DFT results

- orthorhombic Rh5Zr2As (Pbam, No. 55): r2SCAN R at λ = 450 nm 53 %, R at λ = 550 nm 55 %, R at λ = 633 nm 55 %, R at λ = 650 nm 55 %
- Sr3Au8Sn3 (Pnnm): r2SCAN R at λ = 450 nm 54 %, R at λ = 550 nm 60 %, R at λ = 633 nm 61 %, R at λ = 650 nm 62 %
- tetragonal RuNdAsO (P4/nmm, No. 129): r2SCAN R at λ = 450 nm 37 %, R at λ = 550 nm 45 %, R at λ = 633 nm 45 %, R at λ = 650 nm 44 %
- hexagonal Sn3Ti5O (P63/mcm, No. 193): r2SCAN R at λ = 450 nm 46 %, R at λ = 550 nm 48 %, R at λ = 633 nm 52 %, R at λ = 650 nm 51 %
- tetragonal In4PtPd3Sr2 (P-4m2, No. 115): r2SCAN R at λ = 450 nm 50 %, R at λ = 550 nm 69 %, R at λ = 633 nm 71 %, R at λ = 650 nm 72 %
- hexagonal Zn3Pd2Y3 (P-62m, No. 189): r2SCAN R at λ = 450 nm 51 %, R at λ = 550 nm 51 %, R at λ = 633 nm 60 %, R at λ = 650 nm 62 %
- hexagonal SnZnPr (P63/mmc, No. 194): r2SCAN R at λ = 450 nm 50 %, R at λ = 550 nm 47 %, R at λ = 633 nm 51 %, R at λ = 650 nm 52 %
- tetragonal Pt4MgBa2Sb3 (P-4m2, No. 115): r2SCAN R at λ = 450 nm 38 %, R at λ = 550 nm 52 %, R at λ = 633 nm 51 %, R at λ = 650 nm 51 %